Simulation summary

Crystal, Symmetry, System, Theory, Remark, Result
"zb-ZnS(110) with one H2S per outermost Zn, 1/3 dissociated into SH + H", -, "N atom (in C5H16NSi, which has no bond to the surface; bonded to H, 2 C and Si; donating an H bond to S) of reacted SiMe3(NMe2) (turned into C5H16NSi (with H from the slab, with no bond to the surface)), coverage 0.82 per nm²", HSE06 ΔSCF on r²SCAN+rVV10 geometries, "not checked against measurements; the surface is metastable, as it has a lower form; other products may be lower", binding-energy offset of the N 1s XPS peak from that of N bonded to 2 C and one Si in gas-phase N-(trimethylsilyl)dimethylamine 2.68 eV
gaseous FeOBr2, -, name: dibromooxoiron, G0W0@ωB97X-D3(BJ)//ωB97X-D3(BJ), not checked against measurements, "binding energy of occupied level 7, counted from the highest, with levels of like energy grouped 11.5 eV; binding energy of occupied level 8, counted from the highest, with levels of like energy grouped 11.6 eV; binding energy of occupied level 9, counted from the highest, with levels of like energy grouped 11.6 eV; binding energy of occupied level 10, counted from the highest, with levels of like energy grouped 12.3 eV; binding energy of occupied level 11, counted from the highest, with levels of like energy grouped 12.6 eV; binding energy of occupied level 12, counted from the highest, with levels of like energy grouped 13.0 eV"
NbN (niobium nitride), P-6m2, "vacancy-assisted Bi migration, on Nb's site, paired with a vacancy of Nb", r²SCAN, this method missed its lab check, activation energy for diffusion with a frozen-in vacancy concentration 2.53 eV
near-interface H interstitial at Al2O3 on In0.5Ga0.5As(110), -, "0.3 Å into the amorphous Al2O3 from interface 2, the lower (110) face of In0.5Ga0.5As against Al2O3, bonded to 1 As at charge +1, bonded to 1 As at charge -1", HSE06, one site in one model; one charge is only metastable; this method missed its lab check; includes rebonding, "optical (vertical) defect level for charge 0 → +1, referenced to the valence band edge of In0.5Ga0.5As 0.32 eV; Franck-Condon relaxation energy in charge state +1 after the vertical transition from 0 0.31 eV; mass-weighted distortion ΔQ (+1/0) 13.0 amu^½ Å"